DFT results

Sn2PtSe6 [R-3]
functional: DFT (LDA)
remark: doubtful: it includes the strain energy of another functional's geometry
formation energy: -0.40 eV/atom